First-principles data

[r²SCAN molecular dynamics] initially bare Si(100), with buckled dimers (p(2×2)), then modified (added HBr: 6.8 per nm²), recoil ejection of H from the surface, kick along the outward normal to the H atom, which has 1 H-Si bond to the surface and lies 1.61 Å below the highest atom, 1.18 nm² cell at 0 K, one trajectory after a recoil of 4.032 eV: force pulling the H back (at 31.17 fs) = 0.01 eV/Å